Calculated properties

Compound	Symmetry	Case	Method	Surface energy [J/m²]
monoclinic YSc2Ge6SbTe12	C2/m, #12	(13-3) slab	DFT-r2SCAN	0.29
orthorhombic TiTa6CrP8	Cmm2, #35	(111) slab, no spin	DFT-PBEsol	2.38
cubic Na2MgCl4	Fd-3m, #227	(310) slab	r²SCAN+rVV10	0.34
tetragonal CaY2O2	I4/mmm, #139	(105) slab	r²SCAN+rVV10	0.84
orthorhombic TiMo2B4	Immm, #71	(001) slab	DFT-r2SCAN	3.24
orthorhombic Ta3NbNi2	Fmm2, #42	(131) slab, no spin	DFT-r2SCAN	2.68
tetragonal SrLaAlTiO6	P4mm, #99	(101) slab	DFT-r2SCAN	1.49
trigonal Co3Be2Al	P-3m1, #164	(0001) slab, no spin	DFT-r2SCAN	3.29